First-principles data

GaP, Zn dopant on a Ga site adjacent to a Zn dopant on a Ga site, charge -1, spin 1/2, about C2v symmetry by HSE06 (remark: probably depends on the cell's size) => total gallium spin population 0.06 electrons, total phosphorus spin population 0.87 electrons, total zinc spin population 0.07 electrons